First-principles data

1. nickel monoaluminide [Pm3̄m], diffusion of interstitial Cl, at 1 bar Cl₂, assuming a dilute solution and no compound formation: r2SCAN+rVV10 + harmonic transition-state theory on rescaled r2SCAN geometries and vibrations (remark: not checked against measurements; the small cell strains the interstitial, raising its energy; the small cell strains the saddle, raising its energy) log₁₀ of the permeability Φ (atoms m⁻¹ s⁻¹) at 100 °C -62.5, log₁₀ of the permeability Φ (atoms m⁻¹ s⁻¹) at 400 °C -26.7, log₁₀ of the permeability Φ (atoms m⁻¹ s⁻¹) at 800 °C -10.1
2. Rh [Fm-3m], B migration by the interstitial mechanism, under 1 bar each of B2H6 and H2, as if the solution stayed dilute and no compound formed: r2SCAN+rVV10 + harmonic transition-state theory on rescaled r2SCAN geometries and vibrations (remark: the same calculation in r2SCAN missed its lab check on diffusivities; beyond the dilute limit, so only a formal value) log₁₀ of the permeability Φ (atoms m⁻¹ s⁻¹) at 100 °C 1.4, log₁₀ of the permeability Φ (atoms m⁻¹ s⁻¹) at 400 °C 13.0, log₁₀ of the permeability Φ (atoms m⁻¹ s⁻¹) at 800 °C 18.5
3. W [Im-3m], F migration by the interstitial mechanism, under 1 bar of F2, as if the solution stayed dilute and no compound formed: r2SCAN+rVV10 + harmonic transition-state theory on rescaled r2SCAN geometries and vibrations (remark: not checked against measurements) log₁₀ of the permeability Φ (atoms m⁻¹ s⁻¹) at 100 °C -25.8, log₁₀ of the permeability Φ (atoms m⁻¹ s⁻¹) at 400 °C -6.4, log₁₀ of the permeability Φ (atoms m⁻¹ s⁻¹) at 800 °C 2.7
4. iridium [Fm3̄m], diffusion of interstitial P, at 1 bar P2, assuming a dilute solution and no compound formation: r2SCAN + harmonic transition-state theory (remark: not checked against measurements; the small cell strains the interstitial, raising its energy; the small cell strains the saddle, raising its energy) log₁₀ of the permeability Φ (atoms m⁻¹ s⁻¹) at 100 °C -45.3, log₁₀ of the permeability Φ (atoms m⁻¹ s⁻¹) at 400 °C -17.3, log₁₀ of the permeability Φ (atoms m⁻¹ s⁻¹) at 800 °C -4.3
5. scandium trialuminide [Pm3̄m], diffusion of interstitial O, p(H₂O) = p(H₂) = 1 bar, assuming a dilute solution and no compound formation: r2SCAN+rVV10 + harmonic transition-state theory on rescaled r2SCAN geometries and vibrations (remark: not checked against measurements; beyond the dilute limit, so only a formal value) log₁₀ of the permeability Φ (atoms m⁻¹ s⁻¹) at 100 °C 24.6, log₁₀ of the permeability Φ (atoms m⁻¹ s⁻¹) at 400 °C 22.8, log₁₀ of the permeability Φ (atoms m⁻¹ s⁻¹) at 800 °C 22.1
6. rhenium [P6₃/mmc], diffusion of interstitial H, over-barrier hopping only, along [001], where transport is fastest, 1 bar H₂ atmosphere, treated as an ideal dilute solution without compound formation: PBEsol + harmonic transition-state theory on rescaled r2SCAN geometries and vibrations (remark: the same calculation in r2SCAN missed its lab check on activation energies) log₁₀ of the permeability Φ (atoms m⁻¹ s⁻¹) at 100 °C 11.6, log₁₀ of the permeability Φ (atoms m⁻¹ s⁻¹) at 400 °C 15.0, log₁₀ of the permeability Φ (atoms m⁻¹ s⁻¹) at 800 °C 16.5
7. titanium aluminide [P4/mmm], diffusion of interstitial P, along [001], where transport is fastest, 1 bar P2 atmosphere, treated as an ideal dilute solution without compound formation: r2SCAN + harmonic transition-state theory (remark: not checked against measurements; run without spin, though r2SCAN would give the crystal moments) log₁₀ of the permeability Φ (atoms m⁻¹ s⁻¹) at 100 °C -5.3, log₁₀ of the permeability Φ (atoms m⁻¹ s⁻¹) at 400 °C 5.2, log₁₀ of the permeability Φ (atoms m⁻¹ s⁻¹) at 800 °C 10.1
8. titanium disilicide [Cmcm], diffusion of interstitial O, parallel to [001], where diffusion is fastest, H₂O and H₂ partial pressures of 1 bar each, dilute-solution approximation, ignoring compound formation: r2SCAN + harmonic transition-state theory (remark: not checked against measurements; reaching this path from the most stable site may cost more) log₁₀ of the permeability Φ (atoms m⁻¹ s⁻¹) at 100 °C -11.3, log₁₀ of the permeability Φ (atoms m⁻¹ s⁻¹) at 400 °C 2.7, log₁₀ of the permeability Φ (atoms m⁻¹ s⁻¹) at 800 °C 9.3
9. tantalum monocarbide [Fm3̄m], diffusion of interstitial O, at 1 bar O₂, assuming a dilute solution and no compound formation: r2SCAN+rVV10 + harmonic transition-state theory on rescaled r2SCAN geometries and vibrations (remark: not checked against measurements) log₁₀ of the permeability Φ (atoms m⁻¹ s⁻¹) at 100 °C -21.1, log₁₀ of the permeability Φ (atoms m⁻¹ s⁻¹) at 400 °C -3.8, log₁₀ of the permeability Φ (atoms m⁻¹ s⁻¹) at 800 °C 4.3
10. trinickel aluminide [Pm3̄m], diffusion of interstitial O, p(H₂O) = p(H₂) = 1 bar, assuming a dilute solution and no compound formation: r2SCAN+rVV10 + harmonic transition-state theory on rescaled r2SCAN geometries and vibrations (remark: not checked against measurements; run without spin, though r2SCAN would give the crystal moments) log₁₀ of the permeability Φ (atoms m⁻¹ s⁻¹) at 100 °C -16.2, log₁₀ of the permeability Φ (atoms m⁻¹ s⁻¹) at 400 °C 0.1, log₁₀ of the permeability Φ (atoms m⁻¹ s⁻¹) at 800 °C 7.8
11. nickel [Fm3̄m], diffusion of interstitial F, FM, p(HF) = p(H₂) = 1 bar, dilute limit assumed, compound formation neglected: PBEsol + harmonic transition-state theory on rescaled RPBE geometries and vibrations (remark: not checked against measurements) log₁₀ of the permeability Φ (atoms m⁻¹ s⁻¹) at 100 °C -50.6, log₁₀ of the permeability Φ (atoms m⁻¹ s⁻¹) at 400 °C -20.1, log₁₀ of the permeability Φ (atoms m⁻¹ s⁻¹) at 800 °C -5.8
12. rhodium aluminide [Pm3̄m], diffusion of interstitial O, p(H₂O) = p(H₂) = 1 bar, assuming a dilute solution and no compound formation: r2SCAN+rVV10 + harmonic transition-state theory on rescaled r2SCAN geometries and vibrations (remark: not checked against measurements) log₁₀ of the permeability Φ (atoms m⁻¹ s⁻¹) at 100 °C -18.8, log₁₀ of the permeability Φ (atoms m⁻¹ s⁻¹) at 400 °C -1.2, log₁₀ of the permeability Φ (atoms m⁻¹ s⁻¹) at 800 °C 7.1